DFT results

crystal; symmetry; case; theory; result; experiment
α-ditantalum carbide; -; +2.4% (0001) biaxial strain, out-of-plane dimension fixed; DFT (LDA); wavenumber of the lowest-lying optical phonon at the Brillouin zone centre (negative if imaginary) 121.4 cm-1; -
Al3Fe; Pm-3m; -; MACE-MPA-0 (machine-learned potential); "Voigt–Reuss–Hill shear modulus 52.55 GPa; Young's modulus E in the Hill approximation 138.7 GPa; elastic stiffness constant C11 182.5 GPa; elastic stiffness constant C12 100.8 GPa; elastic stiffness constant C44 62.19 GPa; VRH Poisson's ratio 0.320"; Al3Fe (C2/m): Young's modulus = 136 GPa
orthorhombic ordered Ga0.75Al0.25As; #25; +2% (100) biaxial strain, out-of-plane dimension fixed; DFT-PBE; calculated Eg^dir 0.159 eV; Ga0.75Al0.25As (alloy, F-43m): band gap = 1.81 eV (film, 300 K, direct, reflectivity)
trigonal hafnium dioxide; #152; +4.5% shear deformation between [11-20] and [1-100]; PET-MAD-S 1.6 (machine-learned potential); "energy difference ΔE with respect to the unstrained lattice 9.793 meV/atom; shearing stress 0.527 GPa"; -
trigonal CaAl2Ge2; #164; -; PBE+D2; calculated band gap Eg 0.00 eV; -
B6N5P; R3; -1.2% biaxial strain in the (0001) plane; GLLB-SC; orientationally averaged effective hole mass (harmonic average) 0.752 m0; -
monoclinic ordered CsGeCl1.5Br1.5; #8; -; PET-OMat-S (machine-learned potential); wavenumber of the lowest-lying optical phonon at the Brillouin zone centre (negative if imaginary) 17.90 cm-1; -
CoPd3; P4/mmm; at 8 GPa; DFT-PBEsol; "density of states N(E) averaged over approximately EF ± 0.2 eV 0.942 states/eV per atom; ⟨vF⟩ 3.858 10⁵ m/s; spin polarization near the Fermi level -50.88 %; highest spin moment of any atom 1.982 μ_B"; CoPd3 (phase not stated) at ambient pressure: ordered moment = 2 μB (for Co, neutron diffraction)